DFT results

At the vdW-DF-cx level, SnPbSSe in P3m1 (3 + 3 superlattice) shows a density of states within about 0.4 eV of the Fermi level of 0.094 states/eV per atom. At the PBE+D3(BJ) level, HfZrS2TeSe in P3m1 (4 + 4 superlattice) shows a density of states within about 0.4 eV of the Fermi level of 0.177 states/eV per atom. At the revPBE level, ZrNbCN in P4/mmm (1 + 1 superlattice) shows a density of states within about 0.4 eV of the Fermi level of 0.380 states/eV per atom. According to TPSS, ordered Na0.5Li0.5Ti2O3 in P-3m1 (1 + 1 superlattice) (remark: doubtful: the average over energy may be far from the value at the Fermi level itself, and can even change the other way) has a density of states within about 0.4 eV of the Fermi level of 0.336 states/eV per atom. At the DFT (PBE) level, ordered Al0.5In0.5GaNAs in Pmm2 (2 + 2 superlattice) shows a density of states within about 0.4 eV of the Fermi level of 0.139 states/eV per atom. At the DFT (PBE) level, ordered Ta0.25Nb0.75N in Pmm2 shows a density of states within about 0.4 eV of the Fermi level of 0.201 states/eV per atom. According to revTPSS, ordered ThPSe0.5S0.5 in P4mm (1 + 1 superlattice) (remark: doubtful: the cells may differ in a second way, such as a distortion that only some of them made, so their differences needn't come from the stated change) has a density of states within about 0.4 eV of the Fermi level of 0.308 states/eV per atom. At the optB88-vdW level, Y2CF in R-3m shows a density of states within about 0.4 eV of the Fermi level of 0.388 states/eV per atom. At the DFT (PBEsol) level, CuPt-ordered InAs0.5Sb0.5 shows a density of states within about 0.4 eV of the Fermi level of 0.073 states/eV per atom. At the optB88-vdW level, ordered ZrS0.5Se1.5 in P-3m1 (remark: doubtful) shows a density of states within about 0.4 eV of the Fermi level of 0.268 states/eV per atom. At the DFT-LDA level, AuCu3-type ThSn3 in Pm-3m shows a density of states within about 0.4 eV of the Fermi level of 0.727 states/eV per atom. At the DFT (PBE) level, CoNiTa4 in P4/mmm (1 + 1 superlattice) shows a density of states within about 0.4 eV of the Fermi level of 1.167 states/eV per atom, a spin polarisation near the Fermi level of 5.92 % and a largest spin moment on one atom of 0.618 μB. According to DFT (PBE), TaNbCN in P3m1 (2 + 2 superlattice) has a density of states within about 0.4 eV of the Fermi level of 0.496 states/eV per atom. At the DFT (PBE) level, PdIrCo2Si4 in Pm (1 + 1 superlattice) shows a density of states within about 0.4 eV of the Fermi level of 0.371 states/eV per atom. According to WC, Ti2Ta2CN in Cmmm (1 + 1 superlattice) has a density of states within about 0.4 eV of the Fermi level of 0.490 states/eV per atom. According to DFT (PBEsol), Mn2CoNiSi2 in P-6m2 (1 + 1 superlattice) has a density of states within about 0.4 eV of the Fermi level of 0.759 states/eV per atom, a spin polarisation near the Fermi level of -19.71 % and a largest spin moment on one atom of 2.065 μB. According to DFT-LDA, NbWSeSTe2 in P3m1 (1 + 1 superlattice) (remark: doubtful) has a density of states within about 0.4 eV of the Fermi level of 0.468 states/eV per atom. According to DFT (PBEsol), Pt3PdSi2Ge2 in P1 (2 + 2 superlattice) has a density of states within about 0.4 eV of the Fermi level of 0.282 states/eV per atom. According to DFT (PBEsol), ordered Hf0.5Ti0.5 in P-6m2 (3 + 3 superlattice) has a density of states within about 0.4 eV of the Fermi level of 1.106 states/eV per atom, a Drude plasma energy (mean over directions) of 3.401 eV, a Drude plasma energy (in the basal plane) of 3.652 eV, a Drude plasma energy (along c) of 2.832 eV, a resistivity times mean free path, ρλ (mean over directions) of 16.07 10⁻¹⁶ Ω m² and a resistivity times mean free path, ρλ (in the basal plane) of 14.49 10⁻¹⁶ Ω m². At the DFT-LDA level, Nb6GaSb in Pm-3 (1 + 1 superlattice) (remark: doubtful) shows a density of states within about 0.4 eV of the Fermi level of 1.059 states/eV per atom. At the r2SCAN meta-GGA level, Fe2SeTe in P-6m2 shows a density of states within about 0.4 eV of the Fermi level of 0.952 states/eV per atom, a spin polarisation near the Fermi level of -47.82 % and a largest spin moment on one atom of 2.675 μB. According to DFT (PBEsol), Ta2HfNbV2C4 in Pm (1 + 1 superlattice) has a density of states within about 0.4 eV of the Fermi level of 0.335 states/eV per atom. According to r2SCAN meta-GGA, Zr3Nb3Hg2 in R32 (1 + 1 superlattice) (remark: doubtful) has a density of states within about 0.4 eV of the Fermi level of 0.945 states/eV per atom. According to rev-vdW-DF2, ordered TiTaSi1.5Ge0.5 in Pm has a density of states within about 0.4 eV of the Fermi level of 0.621 states/eV per atom.